Relaxed structures from a DFT study of an ordered monolayer of the sulfonic acid C6H6O3S (R-SO3H → RSO3* + ½ H2, R = phenyl) on bare Ta(110)

They can include metastable forms, forms that only their symmetry keeps from distorting, and reference structures, such as a clean host or a free molecule. Many lattices were held, and may come from another functional. Learned potentials proposed many of the starting structures, and made any amorphous part.

A slab (12 C, 10 H, 6 O, 2 S and 20 Ta atoms), relaxed in rev-vdW-DF2 with the first 10 atoms held:
50
Lattice="6.6556 5.3786 0 -3.8032 2.6893 0 0 0 30" pbc="T T F"
Ta -1.902 1.345 1
Ta 0.951 1.345 1
Ta 0 4.034 1
Ta 2.852 4.034 1
Ta 1.902 6.723 1
Ta 0 0 3.329
Ta -0.951 2.689 3.329
Ta 1.902 2.689 3.329
Ta 0.951 5.379 3.329
Ta 3.803 5.379 3.329
Ta -1.875 1.343 5.619
Ta 0.003 4.021 5.625
Ta 2.853 4.011 5.622
Ta 1.917 6.725 5.634
Ta 0.969 1.329 5.653
Ta 3.795 5.397 7.883
Ta 2.004 2.59 8.03
Ta 1.017 5.335 8.02
Ta 2.835 8.053 8.049
Ta -0.881 2.601 8.062
O 0.603 3.649 9.052
O 3.818 5.289 10.048
O -1.421 2.478 10.144
O 2.247 2.255 10.248
O 1.164 5.814 10.222
O 6.279 5.211 10.287
S 4.985 4.557 10.606
S -0.907 3.731 10.934
H 2.564 4.602 12.011
C 4.697 4.564 12.337
H 1.275 2.912 12.537
C -1.755 3.6 12.515
H -1.051 1.578 12.758
C 3.365 4.545 12.752
H 2.974 7.241 12.892
C 1.505 2.031 13.138
C 1.946 7.205 13.247
C -1.486 2.444 13.256
C 3.097 4.465 14.116
C 1.268 2.002 14.516
H 2.064 4.487 14.454
C -1.735 2.422 14.626
C 5.458 4.42 14.607
H 0.834 2.872 15.009
C 4.134 4.384 15.043
H -1.511 1.52 15.197
C -2.238 3.557 15.265
H 2.474 7.056 15.325
H 3.909 4.308 16.111
H -2.413 3.551 16.345

A slab (12 C, 10 H, 6 O, 2 S and 20 Ta atoms), relaxed in rev-vdW-DF2 with the first 10 atoms held:
50
Lattice="-6.6556 2.6893 0 -0.9508 -5.3786 0 0 0 30" pbc="T T F"
Ta -2.852 -4.034 1
Ta -6.656 -1.345 1
Ta -3.803 -1.345 1
Ta -0.951 -1.345 1
Ta -4.754 1.345 1
Ta -4.754 -2.689 3.329
Ta -1.902 -2.689 3.329
Ta -5.705 0 3.329
Ta -2.852 0 3.329
Ta 0 0 3.329
Ta -3.8 -1.321 5.641
Ta -0.955 -1.348 5.625
Ta -2.86 -4.036 5.7
Ta -6.657 -1.356 5.656
Ta -4.741 1.341 5.658
Ta -4.709 -2.695 7.847
Ta -1.894 -2.56 7.898
Ta -5.708 -0.01 7.933
Ta -6.65 2.609 7.893
Ta -2.858 -0.014 8.131
O -0.752 -3.938 9.533
O -4.513 0.042 9.816
O -5.007 -2.927 10.22
O -1.938 0.505 10.249
O -2.354 -2.409 10.423
S -1.926 -3.802 10.583
S -4.833 1.279 10.67
O -6.271 1.504 10.696
H -3.963 -1.257 11.779
C -1.476 -4.039 12.252
C -4.351 0.808 12.302
H -1.574 -0.532 12.399
H -7.013 0.491 12.356
C -4.034 -0.523 12.587
C -0.735 -3.05 12.914
C -1.011 0.222 12.942
H -5.675 -2.582 13.069
C -4.442 1.771 13.311
C -3.787 -0.878 13.914
H -3.498 -1.906 14.144
C -7.158 -0.493 14.28
C -0.795 0.131 14.312
C -4.188 1.396 14.63
H -6.557 0.258 14.79
H -1.206 -0.718 14.857
C -3.868 0.071 14.934
C -1.021 -4.266 14.991
H -5.21 -3.234 15.423
H -3.669 -0.218 15.969
H -0.854 -4.351 16.068

A slab (12 C, 10 H, 6 O, 2 S and 20 Ta atoms), relaxed in rev-vdW-DF2 with the first 10 atoms held:
50
Lattice="-6.6556 2.6893 0 -0.9508 -5.3786 0 0 0 30" pbc="T T F"
Ta -2.852 -4.034 1
Ta -6.656 -1.345 1
Ta -3.803 -1.345 1
Ta -0.951 -1.345 1
Ta -4.754 1.345 1
Ta -4.754 -2.689 3.329
Ta -1.902 -2.689 3.329
Ta -5.705 0 3.329
Ta -2.852 0 3.329
Ta 0 0 3.329
Ta -0.969 -1.358 5.632
Ta -3.812 -1.336 5.633
Ta -4.734 1.361 5.634
Ta -2.852 -4.039 5.689
Ta -6.668 -1.359 5.688
Ta -5.658 0.045 7.849
Ta -4.678 -2.682 7.867
Ta -1.923 -2.672 7.943
Ta -0.124 -0.123 7.946
Ta -2.912 -0.049 8.118
O -6.117 -2.687 9.677
O -1.39 -3.983 9.807
O -5.832 -0.249 10.116
O -3.043 0.135 10.236
S -6.642 -1.444 10.387
O -3.561 -2.141 11.06
O -1.249 -1.262 11.111
S -2.681 -0.99 11.193
H -5.193 1.505 11.779
C -6.631 -1.787 12.096
H -2.759 -3.921 12.519
C -6.355 -3.092 12.512
H -7.081 0.258 12.632
C -2.915 -0.362 12.845
C -6.857 -0.743 13.001
C -2.272 0.804 13.26
H -4.086 -2.073 13.406
C -3.57 -1.183 13.763
C -5.381 2.03 13.882
H -5.145 1.024 14.226
C -6.821 -1.029 14.362
C -3.197 -4.271 14.62
C -6.576 -2.33 14.804
H -2.688 -3.369 14.957
C -3.536 -0.866 15.123
H -6.993 -0.223 15.081
C -2.856 0.271 15.556
H -4.046 -1.514 15.84
H -6.558 -2.553 15.875
H -2.812 0.515 16.621

A slab (12 C, 10 H, 6 O, 2 S and 24 Ta atoms), relaxed in rev-vdW-DF2 with the first 12 atoms held:
54
Lattice="-4.754 5.3786 0 -3.8032 -5.3786 0 0 0 30" pbc="T T F"
Ta -2.852 -4.034 1
Ta -6.656 -1.345 1
Ta -3.803 -1.345 1
Ta -0.951 -1.345 1
Ta -4.754 1.345 1
Ta -1.902 1.345 1
Ta -4.754 -2.689 3.329
Ta -1.902 -2.689 3.329
Ta -5.705 0 3.329
Ta -2.852 0 3.329
Ta 0 0 3.329
Ta -3.803 2.689 3.329
Ta -2.851 -4.033 5.638
Ta -0.95 -1.344 5.636
Ta -4.746 1.339 5.615
Ta -1.907 1.352 5.614
Ta -6.653 -1.339 5.665
Ta -3.804 -1.349 5.666
Ta -4.757 -2.748 7.998
Ta -5.698 0.059 7.988
Ta -2.863 0.057 8.004
Ta -0.064 0.052 7.953
Ta -6.586 2.639 7.952
Ta -3.787 2.64 8.014
O -1.975 -2.566 10.225
O -4.425 -2.473 10.198
O -3.073 -0.36 10.158
O -6.022 -0.206 10.209
O -3.57 3.058 10.159
O -4.678 5.254 10.222
S -3.174 -1.775 10.609
S -7.274 -0.901 10.61
H -4.972 2.831 12.345
C -3.225 -1.67 12.364
C -7.243 -1.02 12.365
H -2.498 0.367 12.385
H -3.982 -3.686 12.573
H -5.701 0.471 12.609
C -2.806 -0.489 12.991
C -4.316 3.446 12.968
C -3.65 -2.785 13.095
C -6.382 -0.217 13.116
C -2.806 -0.437 14.385
C -4.328 3.349 14.358
C -3.637 -2.715 14.488
C -6.407 -0.331 14.506
H -5.017 2.653 14.843
H -2.489 0.481 14.887
H -3.957 -3.58 15.073
C -3.214 -1.547 15.132
C -7.278 -1.231 15.127
H -5.732 0.281 15.109
H -3.21 -1.5 16.224
H -7.29 -1.313 16.216

A slab (12 C, 10 H, 6 O, 2 S and 24 Ta atoms), relaxed in rev-vdW-DF2 with the first 12 atoms held:
54
Lattice="5.7048 8.0679 0 -3.8032 2.6893 0 0 0 30" pbc="T T F"
Ta -1.902 1.345 1
Ta 0.951 1.345 1
Ta 0 4.034 1
Ta 2.852 4.034 1
Ta 1.902 6.723 1
Ta 4.754 6.723 1
Ta 0 0 3.329
Ta -0.951 2.689 3.329
Ta 1.902 2.689 3.329
Ta 0.951 5.379 3.329
Ta 3.803 5.379 3.329
Ta 2.852 8.068 3.329
Ta -1.897 1.35 5.628
Ta -2.849 4.03 5.643
Ta -0.005 4.027 5.625
Ta 2.856 4.041 5.615
Ta 4.75 6.717 5.618
Ta 1.904 6.723 5.652
Ta 0.018 8.055 7.934
Ta -0.934 2.677 7.969
Ta 1.912 2.704 7.962
Ta 0.937 5.371 8.006
Ta 2.856 8.079 8.016
Ta 1.895 10.741 7.974
O -1.118 2.798 10.197
O -3.563 3.003 10.198
O -2.108 5.057 10.193
O 3.674 5.484 10.204
O 1.213 5.666 10.202
O 2.664 7.723 10.206
S -2.272 3.637 10.608
S 2.502 6.29 10.615
H -2.067 1.487 12.448
C -2.275 3.643 12.366
C 2.485 6.298 12.372
H 1.317 3.099 12.516
H 0.391 5.782 12.514
H 4.587 6.825 12.463
C -2.168 2.411 13.025
C 3.679 6.61 13.036
C 1.408 2.159 13.065
C 1.306 6.01 13.066
C -2.177 2.397 14.419
C 3.684 6.622 14.43
C 1.402 2.124 14.46
C 1.331 6.026 14.462
H 3.623 9.512 14.945
H 1.303 3.059 15.017
H 0.415 5.806 15.015
H 4.612 6.852 14.96
C -2.292 3.594 15.136
C 2.515 6.33 15.142
H -2.296 3.575 16.228
H 2.528 6.338 16.235

A slab (12 C, 10 H, 6 O, 2 S and 24 Ta atoms), relaxed in rev-vdW-DF2 with the first 12 atoms held:
54
Lattice="0 8.0679 0 -5.7048 0 0 0 0 30" pbc="T T F"
Ta -4.754 1.345 1
Ta -1.902 1.345 1
Ta -2.852 4.034 1
Ta 0 4.034 1
Ta -3.803 6.723 1
Ta -0.951 6.723 1
Ta -2.852 0 3.329
Ta 0 0 3.329
Ta -3.803 2.689 3.329
Ta -0.951 2.689 3.329
Ta -4.754 5.379 3.329
Ta -1.902 5.379 3.329
Ta -4.75 1.346 5.646
Ta -1.891 1.35 5.637
Ta -2.863 4.03 5.638
Ta -0.005 4.032 5.645
Ta -3.806 6.715 5.642
Ta -0.95 6.731 5.642
Ta -1.972 5.399 7.944
Ta -2.783 8.049 7.941
Ta -5.682 0.071 8.008
Ta -3.821 2.641 8.031
Ta -0.931 2.738 8.032
Ta -4.782 5.309 8.001
O -2.909 0.006 10.17
O -5.376 0.273 10.236
O -3.879 2.274 10.248
O -0.885 3.109 10.249
O -5.09 5.124 10.236
O -1.852 5.367 10.171
S -4.048 0.835 10.628
S -0.701 4.545 10.627
C -3.992 0.776 12.385
H -2.666 3.544 12.393
C -0.773 4.602 12.383
H -2.107 7.783 12.419
H -0.178 1.813 12.586
H -4.622 5.689 12.602
C -2.902 0.166 13.018
C -1.898 4.035 12.999
C -5.039 1.357 13.111
C -5.482 5.252 13.116
C -2.866 0.148 14.413
C -2.013 4.116 14.386
C -4.982 1.336 14.504
C -5.616 5.327 14.504
H -2.882 3.673 14.878
H -2.024 7.736 14.918
H -0.086 1.792 15.08
C -1.022 4.761 15.137
H -4.846 5.837 15.088
C -3.898 0.734 15.155
H -3.859 0.721 16.247
H -1.119 4.821 16.224

A slab (12 C, 10 H, 6 O, 2 S and 28 Ta atoms), relaxed in rev-vdW-DF2 with the first 14 atoms held:
58
Lattice="8.5572 8.0679 0 -3.8032 2.6893 0 0 0 30" pbc="T T F"
Ta -1.902 1.345 1
Ta 0.951 1.345 1
Ta 0 4.034 1
Ta 2.852 4.034 1
Ta 1.902 6.723 1
Ta 4.754 6.723 1
Ta 3.803 9.412 1
Ta 0 0 3.329
Ta -0.951 2.689 3.329
Ta 1.902 2.689 3.329
Ta 0.951 5.379 3.329
Ta 3.803 5.379 3.329
Ta 2.852 8.068 3.329
Ta 5.705 8.068 3.329
Ta -1.896 1.351 5.621
Ta -0.003 4.029 5.627
Ta 2.857 4.038 5.626
Ta 4.747 6.716 5.621
Ta 3.795 9.419 5.629
Ta 0.943 1.333 5.672
Ta 1.909 6.731 5.672
Ta 5.705 8.065 7.78
Ta -0.937 2.664 7.962
Ta 1.915 2.689 7.971
Ta 0.943 5.374 7.97
Ta 3.827 5.381 7.963
Ta 8.508 8.025 8.082
Ta 2.879 8.121 8.084
O 0.301 0.355 10.236
O 1.757 2.399 10.198
O -1.045 2.845 10.194
O 3.62 5.413 10.193
O 1.173 5.61 10.203
O 2.613 7.664 10.241
S -2.205 3.665 10.623
S 2.462 6.233 10.626
C -2.187 3.662 12.38
H -0.072 4.132 12.435
H 2.717 4.057 12.427
C 2.476 6.211 12.383
H -0.483 0.498 12.554
H 2.251 8.35 12.567
C -0.973 3.934 13.024
C 2.614 4.971 13.02
C 0.445 0.701 13.093
C 2.359 7.404 13.101
C -0.94 3.923 14.417
C 2.638 4.937 14.413
C 0.499 0.695 14.487
C 2.385 7.349 14.495
H 2.76 3.978 14.923
H 0.004 4.119 14.931
H -0.409 0.49 15.06
C -2.101 3.648 15.148
C 2.525 6.121 15.15
H 2.289 8.271 15.072
H -2.066 3.637 16.24
H 2.549 6.087 16.241

A slab (12 C, 10 H, 6 O, 2 S and 28 Ta atoms), relaxed in rev-vdW-DF2 with the first 14 atoms held:
58
Lattice="-9.5081 2.6893 0 -0.9508 -5.3786 0 0 0 30" pbc="T T F"
Ta -2.852 -4.034 1
Ta -9.508 -1.345 1
Ta -6.656 -1.345 1
Ta -3.803 -1.345 1
Ta -0.951 -1.345 1
Ta -7.606 1.345 1
Ta -4.754 1.345 1
Ta -7.606 -2.689 3.329
Ta -4.754 -2.689 3.329
Ta -1.902 -2.689 3.329
Ta -8.557 0 3.329
Ta -5.705 0 3.329
Ta -2.852 0 3.329
Ta 0 0 3.329
Ta -5.691 -4.021 5.617
Ta -2.846 -4.038 5.644
Ta -6.667 -1.356 5.616
Ta -9.514 -1.34 5.645
Ta -3.788 -1.35 5.678
Ta -0.951 -1.344 5.659
Ta -7.621 1.35 5.678
Ta -5.702 0 7.703
Ta -0.972 -5.33 7.993
Ta -7.593 -2.669 8.028
Ta -4.761 -2.71 8.037
Ta -1.875 -2.739 7.987
Ta -8.549 -0.031 8.031
Ta -2.858 0.03 8.027
O -7.855 -2.992 10.205
O -2.034 -2.577 10.238
O -4.502 -2.374 10.198
O -9.376 2.554 10.239
O -3.075 -0.33 10.259
O -8.325 0.328 10.252
S -3.207 -1.763 10.643
S -8.185 1.761 10.645
H -7.486 -2.107 12.446
C -3.283 -1.829 12.397
C -8.122 1.802 12.403
H -2.436 -3.822 12.451
H -4.174 0.136 12.571
H -9.702 0.337 12.593
C -2.861 -3.002 13.037
C -8.174 -2.713 13.04
C -3.85 -0.763 13.103
C -9.022 1.008 13.123
C -2.999 -3.093 14.422
C -8.184 -2.65 14.434
C -3.986 -0.876 14.487
C -9.022 1.089 14.514
H -2.671 -4.001 14.934
H -7.488 -1.981 14.945
C -3.562 -2.035 15.145
H -4.426 -0.051 15.052
H -9.721 0.476 15.087
C -8.13 1.946 15.169
H -3.67 -2.115 16.23
H -8.133 2.002 16.26

A slab (12 C, 10 H, 6 O, 2 S and 28 Ta atoms), relaxed in rev-vdW-DF2 with the first 14 atoms held:
58
Lattice="0 8.0679 0 -6.6556 2.6893 0 0 0 30" pbc="T T F"
Ta -1.902 1.345 1
Ta -5.705 4.034 1
Ta -2.852 4.034 1
Ta 0 4.034 1
Ta -3.803 6.723 1
Ta -0.951 6.723 1
Ta -4.754 9.412 1
Ta 0 0 3.329
Ta -3.803 2.689 3.329
Ta -0.951 2.689 3.329
Ta -4.754 5.379 3.329
Ta -1.902 5.379 3.329
Ta -5.705 8.068 3.329
Ta -2.852 8.068 3.329
Ta -2.868 4.027 5.618
Ta -6.645 6.735 5.638
Ta -3.814 6.713 5.637
Ta -0.935 6.731 5.619
Ta -1.902 1.345 5.67
Ta -5.704 4.048 5.665
Ta -4.756 9.399 5.664
Ta -1.902 5.38 7.771
Ta -6.645 2.711 7.966
Ta -3.816 2.671 7.962
Ta -0.956 2.802 7.997
Ta -2.847 7.957 7.997
Ta -4.763 5.396 8.078
Ta -5.696 8.053 8.077
O -3.862 2.364 10.166
O -0.924 2.599 10.194
O -6.597 3.022 10.17
O -2.879 8.166 10.193
O -5.133 5.052 10.309
O -5.325 8.403 10.312
S -6.45 4.426 10.637
S -4.009 9.03 10.636
H -3.543 3.183 12.406
C -6.579 4.346 12.389
H -0.252 7.591 12.419
C -3.873 9.117 12.387
H -6.353 6.489 12.584
H -4.097 6.974 12.594
C -0.157 0.431 13.018
C -3.636 2.278 13.01
C -6.486 5.542 13.111
C -3.962 7.925 13.116
C -0.26 0.405 14.409
C -3.526 2.312 14.4
C -6.584 5.494 14.5
C -3.856 7.98 14.505
H -3.347 3.265 14.901
H -0.436 7.521 14.916
C -0.133 1.582 15.149
H -6.511 6.418 15.078
H -3.925 7.059 15.087
C -3.649 9.206 15.146
H -0.211 1.551 16.239
H -3.565 9.242 16.235

A slab (12 C, 10 H, 6 O, 2 S and 28 Ta atoms), relaxed in rev-vdW-DF2 with the first 14 atoms held:
58
Lattice="0 8.0679 0 -6.6556 2.6893 0 0 0 30" pbc="T T F"
Ta -1.902 1.345 1
Ta -5.705 4.034 1
Ta -2.852 4.034 1
Ta 0 4.034 1
Ta -3.803 6.723 1
Ta -0.951 6.723 1
Ta -4.754 9.412 1
Ta 0 0 3.329
Ta -3.803 2.689 3.329
Ta -0.951 2.689 3.329
Ta -4.754 5.379 3.329
Ta -1.902 5.379 3.329
Ta -5.705 8.068 3.329
Ta -2.852 8.068 3.329
Ta -5.703 4.016 5.606
Ta -2.848 4.039 5.616
Ta -1.903 1.38 5.664
Ta -0.008 4.021 5.653
Ta -3.808 6.718 5.656
Ta -0.945 6.728 5.67
Ta -4.757 9.412 5.662
Ta -0.006 0.089 7.889
Ta -3.738 2.702 7.922
Ta -2.001 5.348 7.878
Ta -4.836 5.366 8.012
Ta -5.684 8.02 7.962
Ta -2.845 8.045 7.997
Ta -0.991 2.657 8.343
O -6.223 9.559 9.608
C -3.298 5.291 9.917
C -2.377 6.452 9.888
C -4.304 7.983 9.936
O -4.038 2.516 10.048
C -5.25 6.828 10.008
C -4.69 5.51 10.218
C -2.876 7.784 10.169
H -2.895 4.374 10.342
H -1.392 6.273 10.33
O -1.199 2.729 10.398
H -6.209 7.001 10.503
S -4.947 9.503 10.538
H -5.229 4.794 10.836
H -2.359 8.418 10.888
O -5.306 9.617 11.918
S -1.246 2.548 11.968
O -2.248 1.563 12.312
O -6.553 4.999 12.432
C -1.805 4.096 12.627
H -6.473 7.644 12.656
H -3.859 3.428 12.81
C -0.877 5.117 12.853
C -3.155 4.248 12.96
C -1.323 6.338 13.362
C -3.582 5.47 13.483
H -0.611 7.15 13.514
H -4.637 5.598 13.732
C -2.675 6.516 13.664
H -3.018 7.482 14.043
